PBEsol run on tetragonal FePtGa2 (P4/mmm, #123) finished: unit-cell edge length a = 2.986 Å, c-axis lattice parameter = 5.892 Å, density = 12.34 g/cm^3, nearest-neighbor distance averaged over all atoms = 2.536 Å, shortest interatomic distance = 2.493 Å